1. hafnium on the indium site near the interface of a-HfO$_{2}$ on a-In$_{2}$O$_{3}$, 4.1 Å from interface 1 in a-In$_{2}$O$_{3}$, coordinated by 6 O: TASK (remark: one site in one model; shallow levels aren't counted) stable charge across the gap of amorphous In2O3 1 e